DFT (r2SCAN) run on (001)-oriented Pd₂Ni₃Co surface (space group C2/m), slab: large finished: oxygen adsorption energy calculated with the r²SCAN functional = 0.91 eV
DFT (r2SCAN) run on (001)-oriented Au₄Ag₂Pt₃ surface (space group C2/m) finished: oxygen adsorption energy calculated with the r²SCAN functional = 2.37 eV, energy of adsorption of OH (r²SCAN meta-GGA) = 0.95 eV, atomic oxygen adsorption energy minus OH adsorption energy from the r²SCAN meta-GGA = 1.41 eV
DFT (r2SCAN) run on L12 TaCo3 (space group Pm-3m), (111) surface finished: oxygen adsorption energy calculated with the r²SCAN functional = -1.28 eV
DFT (r2SCAN) run on Pd₆B (space group Fddd) (remark: −0.31 eV on another face) finished: oxygen adsorption energy calculated with the r²SCAN functional = 1.27 eV
DFT (r2SCAN) run on (0001)-oriented Nb₄Ti₄Sc₂NaN₁₁ surface (space group P3̄m1) finished: oxygen adsorption energy calculated with the r²SCAN functional = 0.45 eV
DFT (r2SCAN) run on (0001)-oriented Ni₃AsTe₂ surface (space group P6₃/mmc), slab: large finished: oxygen adsorption energy calculated with the r²SCAN functional = 1.69 eV, energy of adsorption of OH (r²SCAN meta-GGA) = 1.12 eV, atomic oxygen adsorption energy minus OH adsorption energy from the r²SCAN meta-GGA = 0.57 eV
DFT (r2SCAN) run on (111̄)-oriented ZnCo₂ surface (space group P2₁/m), slab: large finished: oxygen adsorption energy calculated with the r²SCAN functional = -0.27 eV
DFT (r2SCAN) run on (001)-oriented Pt₅Ni₈Co₂ surface (space group C2/m), slab: large finished: oxygen adsorption energy calculated with the r²SCAN functional = 1.39 eV